Formula; Case; Method; Remark; Solute segregation energy to the energetically preferred site from a substitutional site in bulk WSi2 (negative if bound) [eV]
WSi2 (C11b), (114)[1-10] symmetric tilt GB, P on Si site; 1 solute atom per 0.82 nm²; RPBE; not checked against measurements; -0.58